[revPBE] Sn2HfTiO6 in Amm2, uniaxial strain ∥ [001]: -2.4%: harmonic average of the effective mass of holes over crystal directions = 0.484 m0
[PBEsol] shandite Co3InSnS2: theoretical smallest direct gap = 0.362 eV
[PBEsol] CsGeBrI2 in P4/mmm: elastic modulus C33 = 53.75 GPa, elastic modulus C44 = 10.56 GPa, Voigt-Reuss-Hill Poisson ratio ν_VRH = 0.259, polycrystalline P-wave velocity = 2.949 km/s, speed of sound (shear waves, polycrystal) = 1.683 km/s, elastic Debye temperature θ_D = 165.9 K
[PBE+D2] GeSb2S4, sheet (remark: doubtful): IP = 5.05 eV
[WC] VMoGeSi3 in Amm2: formation energy from the elements = -0.43 eV/atom
[PBEsol] HfZr2TiO8 in P-42m, at 2.5 GPa: volume = 10.6 A^3/atom
[PBEsol] K3TeF in Pm-3m, biaxial ε_∥ = -1.2%, (001) plane: crystal density = 3.134 g/cc, mean NN distance = 2.803 Å, min. F–1NN distance = 2.580 Å, maximum first-shell F–neighbour separation r_max = 2.626 Å, strain perpendicular to the (001) plane = 0.585 %
[WC] Na2InCl3 in P-3m1: theoretical smallest direct gap = 2.953 eV
[WC] GaAl2PAs2 in P3m1, biaxial ε_∥ = +1%, (0001) plane: strain energy per atom = 2.234 meV atom⁻¹, average of the two in-plane principal stresses (tension taken as positive) = 1.634 GPa
[PBE] Zn2PbSn in Pm, (001) biaxial strain, ε_∥ = +2%, ε_⊥ = 0: theoretical E_gap = 0.00 eV
[PET-OMat-S (machine-learned potential)] WC-type NbN in P-6m2, at 4 GPa: min. optical phonon freq. at Γ (imag. as negative) = 531.6 1/cm
[r2SCAN] Zn2InMn3O8 in R-3m: total magnetic moment per atom = 0.86 μ_B/atom
[PET-OMAD-S (machine-learned potential)] TiGe in F-43m (remark: without LO-TO splitting): ω_max(Γ) = 258 1/cm
[PBE+D3(BJ)] NbMo3S3Se2Te3 in Pm, ε = +2.25% along [100], all other strain components zero (remark: doubtful): N(E) within ~0.4 eV of E_F = 0.286 states/eV per atom
[r2SCAN] Ti7C3N4 in R3m, biaxial ε_∥ = -0.75%, (11-20) plane: strain perpendicular to the (11-20) plane = 0.421 %
[PBE+D3] Cu2ZnSnSSe3 in Cm, biaxial ε_∥ = +2%, (001) plane: volume = 22.7 A^3/atom
[PET-OMAD-S (machine-learned potential)] In2Al5 in R-3m, uniaxial strain ∥ [11-20]: +1.2%: volume = 19.1 A^3/atom
[WC] ordered ZnGa0.5Al1.5 in Pmmm, at 3 GPa: N(E) within ~0.2 eV of E_F = 0.373 states/eV per atom
[PET-OMAD-S (machine-learned potential)] antifluorite Li2Te in Fm-3m, uniaxial strain ∥ [001]: -3%: strain energy per atom = 2.035 meV atom⁻¹, stress along the uniaxial loading direction (positive for tension) = -1.016 GPa
[PBEsol] phenacite-type Ge3N4, biaxial ε_∥ = +1.5%, (0001) plane: theoretical smallest direct gap = 1.743 eV
[PBEsol] ZnSiP2 in P4/mmm: formation energy from the elements = 0.35 eV/atom [observed: ZnSiP2 (I-42d): formation enthalpy -123.9 kJ/mol]
[LDA] ZrPI, two-dimensional (2D) nanosheet, +3% in-plane biaxial strain: electron effective mass m* = 0.62 m0
[revPBE] half-Heusler TiCoSb, biaxial ε_∥ = -2%, (111) plane: volume = 16.9 A^3/atom
[PBEsol] Cu2ZnSnO4 in P-3m1: volume = 13.0 A^3/atom